{"compound": "cubic Bi1 Lu1 O6 Sr2", "space_group": "Fm-3m", "method": "r2SCAN+D3(BJ)", "effective mass of electrons [m₀]": 0.32}
{"compound": "trigonal Al1 Ga1 N2", "space_group": "P3m1", "system": "at p = 3 GPa", "method": "LDA", "effective mass of electrons [m₀]": 0.25}
{"compound": "monoclinic O8 Pb1 Si2 Sn1", "space_group": "P2/m", "method": "r²SCAN", "effective mass of electrons [m₀]": 0.28}
{"compound": "cubic Ba₂AlTaO₆ (barium aluminum tantalate)", "space_group": "Fm-3m", "method": "r2SCAN+D3(BJ)-ATM", "effective mass of electrons [m₀]": 0.92}
{"compound": "monoclinic Be2 Hg2 S3 Se1", "space_group": "Pm", "method": "GGA-PBEsol", "effective mass of electrons [m₀]": 0.16}
{"compound": "LiCd2GaS4", "space_group": "I-42m", "method": "r²SCAN", "effective mass of electrons [m₀]": 0.23}
{"compound": "hexagonal Al1 H1 K1 P1", "space_group": "P6₃mc", "method": "AM05", "effective mass of electrons [m₀]": 0.41}
{"compound": "monoclinic O3 Pt1 Te1", "space_group": "P2₁/m", "method": "r2SCAN+rVV10", "effective mass of electrons [m₀]": 0.79}
{"compound": "GaAl5Sb5As", "space_group": "Cm", "method": "HSE06", "effective mass of electrons [m₀]": 0.20}
{"compound": "triclinic Ca1 Ga4 O10 Pb3", "space_group": "P1", "method": "WC", "effective mass of electrons [m₀]": 0.40}
{"compound": "orthorhombic Al1 B2 Ga2 N5", "space_group": "Imm2", "method": "r2SCAN+rVV10", "effective mass of electrons [m₀]": 0.44}
{"compound": "HgMg4Se2Te3", "space_group": "R3m", "method": "HSE06", "effective mass of electrons [m₀]": 0.15}
{"compound": "trigonal Ga5 N6 Sc1", "space_group": "P3m1", "method": "HSE06", "effective mass of electrons [m₀]": 0.22}
{"compound": "triclinic Br3 Cl1 O1 Rb1 V1", "space_group": "P1", "method": "r²SCAN", "remark": "doubtful", "effective mass of electrons [m₀]": 4.09}
{"compound": "Cs2BaZn2Se3S", "space_group": "Cm", "method": "PBEsol+D3(BJ)", "effective mass of electrons [m₀]": 0.26}
{"compound": "monoclinic Ag1 O6 Y3", "space_group": "P2/m", "method": "GGA-PBEsol", "effective mass of electrons [m₀]": 1.19}
{"compound": "monoclinic Al2 As1 Ba2 P3 Sr1", "space_group": "Cm", "method": "r²SCAN", "effective mass of electrons [m₀]": 0.36}
{"compound": "triclinic Cl1 H1 Hg1", "space_group": "P1", "method": "rVV10", "effective mass of electrons [m₀]": 0.55}
{"compound": "tetragonal Hg1 Mg1 P4 Sn2", "space_group": "I-4", "method": "MGGAC", "effective mass of electrons [m₀]": 0.14}
{"compound": "monoclinic Al2 I1 Li1 S3", "space_group": "Cm", "method": "optB88-vdW", "effective mass of electrons [m₀]": 0.50}
{"compound": "orthorhombic Cd1 Mg3 O4", "space_group": "Cmmm", "method": "r²SCAN", "effective mass of electrons [m₀]": 0.31}
{"compound": "cubic Al1 F6 La1", "space_group": "Fm-3m", "method": "HSE06", "effective mass of electrons [m₀]": 0.62}
{"compound": "monoclinic Br1 Cl1 H4 O2 V1", "space_group": "Cm", "method": "r²SCAN", "remark": "not the ground state; doubtful", "effective mass of electrons [m₀]": 1.32}
{"compound": "hexagonal Ag1 Rb1 S1", "space_group": "P6₃/mmc", "method": "r²SCAN", "effective mass of electrons [m₀]": 0.14}
{"compound": "tetragonal Bi1 F4 K1", "space_group": "I4₁/amd", "method": "HSE12s", "effective mass of electrons [m₀]": 1.09}
{"compound": "triclinic Po3 S4 Se2", "space_group": "P1", "method": "rVV10", "effective mass of electrons [m₀]": 0.20}
{"compound": "rhombohedral Hf3 S5 Te1", "space_group": "R3", "method": "r2SCAN+D3(BJ)", "effective mass of electrons [m₀]": 0.59}
{"compound": "tetragonal Hg1 Mg2 Se4 Zn1", "space_group": "I-42m", "method": "r²SCAN", "effective mass of electrons [m₀]": 0.15}
{"compound": "tetragonal Bi1 Co4 Ga2 Nb4 Sb1", "space_group": "I-4", "method": "r²SCAN", "remark": "doubtful", "effective mass of electrons [m₀]": 0.52}
{"compound": "RbRhSe2", "space_group": "R-3m", "method": "mBJ", "effective mass of electrons [m₀]": 0.43}
{"compound": "monoclinic Pt2 S7 Sn2 Te1", "space_group": "Cm", "method": "LDA", "effective mass of electrons [m₀]": 0.38}
{"compound": "cubic Br6 Rb2 S1", "space_group": "Fm-3m", "method": "PBEsol+D3", "effective mass of electrons [m₀]": 0.28}